Computed values

crystal; space group; method; E_f [eV per atom]; experimental value
GaSnBr3; R-3; optB86b-vdW; -0.7; -
tetragonal SrMoO4; -; rev-vdW-DF2; -2.7; formation enthalpy = -1544 kJ/mol
HfTiSn; P63/mmc; r2SCAN meta-GGA; -0.3; -
Sc2Se3 (scandium selenide); P3m1, #156; r2SCAN meta-GGA; -1.9; -
YSe; R3m; r2SCAN meta-GGA; -2.0; -
LiBiNb2O7 (lithium bismuth niobium oxide); Aem2, #39; HSE06 hybrid DFT; -2.4; -
Ag2HgZn intermetallic; P4/mmm, #123; r2SCAN meta-GGA; 0.0; -
LiGa2F5 (lithium gallium fluoride); C2, #5; r2SCAN meta-GGA; -2.7; -